Computed values

r2SCAN meta-GGA run on CrFeRh2 in Pmmm finished: spectral reflectance R(λ) at 450 nm = 64 %, spectral reflectance R(λ) at 550 nm = 66 %, spectral reflectance R(λ) at 633 nm = 66 %, spectral reflectance R(λ) at 650 nm = 67 %
r2SCAN meta-GGA run on CaMgIn6 in P-6m2 finished: spectral reflectance R(λ) at 450 nm = 85 %, spectral reflectance R(λ) at 550 nm = 85 %, spectral reflectance R(λ) at 633 nm = 86 %, spectral reflectance R(λ) at 650 nm = 87 %